{"formula": "NiCoCu4Al6", "sg": "P2/m", "xc": "DFT-PBEsol", "mean bond length between the Ni site and its 12 nearest neighbours [Å]": 2.577}